When the reaction thiophene → C4H4S* (with its ring open) on clean Ru(0001) (1.01 nm² cell) is calculated with RPBE//r²SCAN+rVV10 (remark: not checked against measurements), the reaction energy (from the separated reactants to the adsorbed products) is -1.96 eV. When the reaction Mo((CH3)3CN)Cl* → MoCl* + (CH3)3CN* on Mo(110) is calculated with optB88-vdW//rev-vdW-DF2 (remark: this method puts whole depositions too far uphill), the reaction energy (each species adsorbed separately) is -0.14 eV.